Simulation summary

We ran HSE on Mg<sub>2</sub>PbH<sub>6</sub> (P-31m, No. 162) and found that its elastic constant C33 is 54.17 GPa, its elastic constant C44 is 30.09 GPa, its Poisson's ratio (Hill average) is 0.277, its longitudinal speed of sound in a polycrystal is 4.334 km/s, its transverse speed of sound in a polycrystal is 2.407 km/s and its elastic Debye temperature is 342.6 K.
We ran GGA-PBEsol on Y<sub>2</sub>CuO<sub>4</sub> (I4/mmm, No. 139) (at the lattice parameters of Ce<sub>2</sub>CuO<sub>4</sub>) and found that its elastic constant C33 is 211.8 GPa, its elastic constant C44 is 14.96 GPa and its Poisson's ratio (Hill average) is 0.322.
When TeAsCl (P3m1) is calculated with rev-vdW-DF2, the elastic constant C33 is 36.88 GPa, the elastic constant C44 is 16.11 GPa and the Poisson's ratio (Hill average) is 0.247.
When α-cristobalite GeO2 (P41212) is calculated with r²SCAN, the elastic constant C33 is 43.08 GPa, the elastic constant C44 is 46.68 GPa, the longitudinal speed of sound in a polycrystal is 3.728 km/s, the transverse speed of sound in a polycrystal is 2.556 km/s and the elastic Debye temperature is 338.2 K. When GeO2 (amorphous) is measured, the longitudinal speed of sound is 3.61 km/s (290 K) and the Debye temperature is 307 K (from elastic constants, sound velocities). When GeO2 (rutile, P42/mnm) is measured, the transverse speed of sound is 4.9 km/s (298 K).